Calculated properties

Q: What does LAK on r2SCAN geometries give for an O atom (bonded to 3 In and 1 Zn; 3.13 Å from the defect) at an O vacancy holding one H (charge -1; as H on metal; the missing O was bonded to 1 In, 1 Ga and 1 Zn; nearest metals In at 1.6 Å, Ga at 1.7 Å, Zn at 2.5 Å, Zn at 2.7 Å and Ga at 3.7 Å) in amorphous InGaZnO4 (remark: such values missed their lab check; a learned potential made the glass; metals trap two of the electrons, and in HSE06 such forms are almost never as stable as charge +1; the sign means little, as η is near 1)?
A: The quadrupole coupling C_Q of ¹⁷O is 2.50 MHz.